Calculated properties

Q: What does GW (G₀W₀@r2SCAN) give for BaSrGeSi3 (Pnma, #62) (start: r²SCAN)?
A: The calculated band gap is 1.31 eV.

Q: What does HSE06 give for TlAcTe2 (R-3m)?
A: The calculated band gap is 1.73 eV.

Q: What does r2SCAN+rVV10 give for Sc2ZrN2 (P-3m1, #164)?
A: The calculated band gap is 0.00 eV.

Q: What does r²SCAN give for Sr9Ti4O17 (I4/mmm, #139)?
A: The calculated band gap is 2.39 eV.

Task: estimate the HSE06 result for CsTlGa2S4 (C2/c, #15).
Answer: calculated band gap 3.33 eV

Q: What does HSE06 give for BeMoN2 (R3m)?
A: The calculated band gap is 1.75 eV.

Task: estimate the r²SCAN result for Lu2Zn4ThO4S5 (I-4m2, #119).
Answer: calculated band gap 3.00 eV

Task: estimate the HSE06 result for chalcopyrite magnesium germanium phosphide.
Answer: calculated band gap 2.07 eV
When MgGeP2 (sphalerite, F-43m) is measured, the band gap is 2.0 eV.

Q: What does r²SCAN give for Ti2Pt3Al2Ge2 (P3m1)?
A: The calculated band gap is 0.00 eV.

Task: estimate the HSE06 result for Cd10P2O4S9F4 (P-4, #81).
Answer: calculated band gap 2.28 eV

Q: What does r²SCAN give for Ti12Co13ZnAl33 (P4/mmm, #123)?
A: The calculated band gap is 0.00 eV.

Task: estimate the HSE06 result for Ba4P2S (Pnma, #62).
Answer: calculated band gap 1.63 eV

Q: What does HSE06 give for Cs2Cd2O3 (P21/c, #14)?
A: The calculated band gap is 2.12 eV.

Q: What does HSE06 give for TlDy4In3Se8 (R-3m, #166) (remark: 4f levels left out)?
A: The calculated band gap is 1.22 eV.

Task: estimate the HSE06 result for In2TiWB4O6N4 (P312, #149).
Answer: calculated band gap 2.53 eV

Task: estimate the r²SCAN result for Sc3Ni8Pt (R3m, #160).
Answer: calculated band gap 0.00 eV